Simulation summary

GFN1-xTB (tight binding) run on B6N5P [P-62m] (remark: doubtful) finished: hole mass (harmonic mean over directions) = 0.527 m_e
PBE run on Sr2CP2Cl2 [C2/m] (remark: without LO-TO splitting) finished: top optical phonon = 1278 cm-1
PET-OMat-S (machine-learned potential) run on trigonal LiAg2 [P-3m1] finished: shear modulus (Hill average) = 18.76 GPa, Young's modulus (Hill average) = 50.69 GPa, elastic constant C11 = 98.00 GPa, elastic constant C12 = 49.11 GPa, elastic constant C13 = 32.18 GPa, elastic constant C33 = 90.05 GPa
LAK run on 10H-SiC [P3m1], [0001] axis strained uniaxially by -1.2% finished: computed smallest direct gap = 4.020 eV; vs expt.: unstrained SiC (cubic, F-43m): smallest direct gap = 6.0 eV (300 K)
SevenNet-l3i5 (machine-learned potential) run on cubic AuCu2Co [F-43m] (remark: without LO-TO splitting) finished: top optical phonon = 181 cm-1
MACE-MPA-0 (machine-learned potential) run on orthorhombic ordered Sr0.5Ca0.5RuO3 [Amm2], [010] axis strained uniaxially by -3% finished: volume = 11.9 Å³/atom
r2SCAN run on Bi2InSbSe6, sheet finished: mean electron mass = 0.20 m_e
PBEsol run on trigonal Mg3SeTe2 [P3m1] finished: volume = 30.8 Å³/atom
PBEsol run on MoAl3 [I4/mmm] finished: elastic constant C44 = 96.01 GPa
PBEsol run on rhombohedral BaAg2Ga [R-3m], (0001) biaxial strain, ε = +0.5% finished: volume = 25.9 Å³/atom
PBEsol run on cubic Cs2LiLaF6 [Fm-3m] finished: Poisson's ratio (Hill average) = 0.352, longitudinal speed of sound in a polycrystal = 3.200 km/s, transverse speed of sound in a polycrystal = 1.529 km/s, elastic Debye temperature = 195.9 K
PBEsol run on orthorhombic Ge3Si11 [Imm2], external pressure of 6 GPa finished: longest distance from Ge to its first shell of neighbours = 2.344 Å, change in volume = -5.784 %